Computed values

compound	space group	functional	spin moment of palladium [μ_B]
cubic Pd	Fm-3m	AM05	0.00